Simulation summary

| Formula | Symmetry | Case | Theory | Remark | Result |
|---|---|---|---|---|---|
| NbZrGe2O8 | P-42m | - | revTPSS | - | density of electronic states g(E) within roughly 0.4 eV on either side of the Fermi level 0.149 states/eV per atom |
| Fe6PtNi | P4/mmm | P4/mmm ordering, 67% unlike pairs | MS-B86bl | - | density of electronic states g(E) within roughly 0.4 eV on either side of the Fermi level 0.735 states/eV per atom; spin polarisation in the vicinity of the Fermi level -56.34 %; highest spin magnetic moment among all atomic sites 2.886 Bohr magnetons |
| Au2ZnO4 | Fd-3m | - | AM05+U+SOC | doubtful: a missing or small moment may come from starting with too little spin, or none | density of electronic states g(E) within roughly 0.4 eV on either side of the Fermi level 1.083 states/eV per atom |
| Ta3AsS6 | P21/m | - | mTASK | - | density of electronic states g(E) within roughly 0.4 eV on either side of the Fermi level 0.344 states/eV per atom |
| Sc6AlGaO | P42/mmc | - | r2SCAN meta-GGA | - | density of electronic states g(E) within roughly 0.4 eV on either side of the Fermi level 0.970 states/eV per atom; energy relative to the ordered F-43m structure 0.092 meV per atom |
| Ni2Pd4Au3In3 | P3m1 | - | rSCAN | - | density of electronic states g(E) within roughly 0.4 eV on either side of the Fermi level 0.527 states/eV per atom |
| HfZrV2Se8 | P2/m | - | rev-vdW-DF2 | - | density of electronic states g(E) within roughly 0.4 eV on either side of the Fermi level 0.514 states/eV per atom; spin polarisation in the vicinity of the Fermi level 59.25 %; highest spin magnetic moment among all atomic sites 1.230 Bohr magnetons |
| Mn5Ga2Ge | I-4m2 | under biaxial strain of +1% in the (001) plane | HSE12s | not the ground state | density of electronic states g(E) within roughly 0.4 eV on either side of the Fermi level 0.371 states/eV per atom; highest spin magnetic moment among all atomic sites 4.181 Bohr magnetons |